DFT results

amorphous In-Ga oxide (In:Ga = 2:1), O atom (bonded to 3 In and 1 Ga; 3.97 Å from the defect) at interstitial H (charge -1; as a hydroxyl; nearest metals In at 2.4 Å, In at 2.5 Å, In at 2.6 Å, Ga at 2.8 Å and In at 3.1 Å); LAK on r2SCAN geometries (remark: such values missed their lab check; a learned potential made the glass; the structure isn't a minimum in HSE06; it may ionize in a larger cell; metals trap two of the electrons, and in HSE06 such forms are almost never as stable as charge +1); ¹⁷O NMR quadrupolar coupling parameter C_Q: -1.85 MHz
rock-salt TiC (Fm-3m), B on C's site next to a vacancy of C, in the lowest form on its migration path; r2SCAN (remark: a rival form or path lies close; not checked against measurements); Ω_rel: 2.9 Å³